Calculated properties

Task: estimate the PBEsol ΔSCF on r2SCAN+rVV10 geometries result for a C atom (bonded to 3 H and Al; one of 2 alike) of intact adsorbed AlMe2(OiPr) on bare Si(100) p(2×2) surface with tilted dimers (adsorbed at a surface density of 0.85 × 10¹⁴ per cm²) (remark: not checked against measurements; at best metastable, as a reacted form is lower).
Answer: C 1s XPS chemical shift vs. gas-phase DMAI (its C bonded to 3 H and Al) -1.32 eV

Q: What does r2SCAN-D4/SMD//B3LYP-D4 with no outer waters give for the aqueous conversion of [Fe(C6H5O7)(OH)(H2O)2]⁻ (octahedral, sextet, ligand bound by 1 alcohol O and 2 carboxyl O, protonated at carboxyl O) to [Fe(C6H5O7)(OH)(H2O)2]⁻ (octahedral, sextet, ligand bound by 1 alcohol OH and 2 carboxyl O, protonated at coordinated alcohol O) (ligand, in any protonation state: citrate) (remark: not checked against measurements)?
A: The ΔG⦵ at 25 °C is 5.4 kJ mol⁻¹.

Q: What does PBE0-D3(BJ)//ωB97X-D3(BJ) give for the gas-phase dissociative electron attachment e⁻ + NEtMe2 → NMe2⁻ + C2H5 (parent molecule: ethyldimethylamine) (remark: not checked against measurements)?
A: The Eth (thermochemical, 0 K) is 2.70 eV.

Task: estimate the r2SCAN ΔSCF result for a vacancy of O next to a vacancy of O in α-SnO (P4/nmm) (charge +2, atom: O with 4 Sn at 2.15 to 2.43 Å, 2.4 Å from the defect) (remark: such values missed their lab check).
Answer: ΔBE(O 1s) vs. defect-free bulk 0.26 eV, O 1s initial-state CLS vs. defect-free bulk 0.44 eV and screening contribution to the O 1s binding-energy shift with respect to the pristine crystal -0.18 eV

Task: estimate the rev-vdW-DF2 result for AlH3(NMe3) adsorbed on Ir(111), with a quarter layer of O in fcc hollows (2×2) (non-dissociative adsorption, θ = 0.98 nm⁻²) (remark: not checked against measurements; at best metastable, as a reacted form is lower in r2SCAN+rVV10).
Answer: adsorbate binding energy Eb (more negative = stronger binding) -0.46 eV

Task: estimate the PBE0-D3(BJ)//ωB97X-D3(BJ) result for the gas-phase dissociation SnMe2F2 → SnMe2F + F (remark: not checked against measurements).
Answer: 0 K bond dissociation energy 5.04 eV

Q: What does PBEsol give for wurtzite Al0.67Sc0.33N with 4.17% Hf on the cation sublattice and 4.17% C on the anion sublattice (zero stress, one Al30Sc16Hf2C2N46 special quasirandom structure (SQS), single-domain) (remark: the same calculation in r2SCAN+rVV10 missed its lab check)?
A: The d33 is 40.0 pm/V, the d31 is -13.7 pm/V, the d15 is -1.9 pm/V and the d33,f (clamped film, along c) is 18.48 pm/V.

Q: What does PBE0-D3(BJ)//ωB97X-D3(BJ) give for the gas-phase ion-pair formation e⁻ + B(iPr)Cl2 → B(iPr)Cl⁺ + Cl⁻ + e⁻ (remark: not checked against measurements)?
A: The Eth (thermochemical, 0 K) is 8.16 eV.

Task: estimate the HSE06 on r2SCAN geometries result for an In atom (bonded to 6 O; 2.72 Å from the defect) at interstitial H (charge -1; as a hydroxyl; nearest metals Ga at 2.5 Å, Ga at 2.6 Å, In at 2.7 Å, In at 2.7 Å and In at 2.8 Å) in amorphous In-Ga-Zn-O (In:Ga:Zn = 2:1:1) (remark: such values missed their lab check, which had only other elements; a learned potential made the glass; metals trap two of the electrons, and in HSE06 such forms are almost never as stable as charge +1; includes a lasting rearrangement of the glass).
Answer: ¹¹⁵In NMR quadrupolar coupling parameter C_Q 161 MHz

Q: What does r2SCAN give for GaAs (F-43m) (uniaxial strain ⊥ (100), zero transverse strain)?
A: The volumetric strain at a tensile strain of 1.2% is 1.2 %, the volumetric strain at a tensile strain of 3% is 3.0 %, the volumetric strain at a tensile strain of 6% is 6.0 %, the volumetric strain at a tensile strain of 9% is 9.0 %, the volumetric strain at a tensile strain of 12% is 12.0 % and the volumetric strain at a tensile strain of 15% is 15.0 %.

Task: estimate the scalar-relativistic r2SCAN result for a neutral Cu atom interacting with a neutral Pt atom in vacuum (in the lowest electronic state located).
Answer: excitation energy from the lowest to the next electron configuration found at 0.35 Å 0.22 eV, excitation energy from the lowest to the next electron configuration found at 0.4 Å 0.15 eV, excitation energy from the lowest to the next electron configuration found at 0.45 Å 0.42 eV, excitation energy from the lowest to the next electron configuration found at 1.4 Å 0.92 eV, excitation energy from the lowest to the next electron configuration found at 1.5 Å 0.66 eV and excitation energy from the lowest to the next electron configuration found at 1.6 Å 0.48 eV

Q: What does rev-vdW-DF2 give for solid Pt(acac)2 (molecular crystal, space group P-1, 1 formula unit per primitive cell)?
A: The mean Pt-O bond length is 1.997 Å, the shortest nonbonded C...C distance between molecules is 3.28 Å, the closest intermolecular O···H contact is 2.55 Å, the closest intermolecular C···H contact is 2.86 Å and the closest intermolecular Pt···C contact is 3.68 Å.

Task: estimate the r2SCAN with HSE06 band edges result for La_Ti in rutile TiO2 (remark: less sure for a partly filled d or f shell; the host's gap is unsure; this method missed its lab check).
Answer: (+/-) thermodynamic transition level above the valence band edge 0.79 eV and (+/-) thermodynamic transition level below the conduction band edge 2.59 eV

Task: estimate the r2SCAN + T-matrix and Boltzmann transport result for As_Ga in alpha-Ga2O3 (R-3c) (+2 charge state, 1 × 10²⁰ defects per cm³, at 300 K within the relaxation time approximation, excluding scattering by free carriers) (remark: this method missed its lab check on dopants that give free carriers; the defect's scattering is probably a little low).
Answer: cut-off frequency below which phonon modes account for 50% of the lattice heat conduction 2.5 THz and phonon mean free path Λ corresponding to a normalized cumulative thermal conductivity of 50% 69 nm

Task: estimate the HSE06 result for Sb on Al's site in zinc-blende AlAs (F-43m).
Answer: zero-phonon energy for electron capture at a centre of charge +2 1.13 eV, E_rel (e⁻ capture at q = +2) 0.27 eV, mean phonon energy of the q → q − 1 electron-capture transition with q = +2 32 meV, lower-bound Huang-Rhys factor for capture of an electron by the defect with charge +2 8.4, classical barrier height Eb for radiationless electron capture at defect charge +2 0.70 eV and luminescence band maximum for radiative capture of an electron by the defect with charge +2 0.86 eV

Task: estimate the ωB97X-D3(BJ) result for gaseous SnCp2⁺ (doublet, rearranged, cation of: bis(cyclopentadienyl)tin).
Answer: shortest Sn–C distance 2.406 Å